bare Ta(110), surface Ta atom (bonded to H and 10 Ta; level with the adsorbate-free surface's top heavy atom) beside the adsorbed product of the step Hf(NMe2)4 → Hf(NMe2)3* + NMe2*, coverage 0.81 per nm² by r²SCAN ΔSCF on r²SCAN+rVV10 geometries (remark: its lab check passed, but had no case like this; the product may have lower forms) => binding energy of the Ta 4f7/2 photoemission line (zero at the Fermi level, calibrated using one measured line) 21.91 eV, E_B(Ta 4f7/2) − E_B(substrate Ta 4f7/2) 0.35 eV, initial-state component of the Ta 4f7/2 binding energy shift with respect to the substrate line 0.50 eV, ΔBE_final(Ta 4f7/2) vs. substrate peak -0.15 eV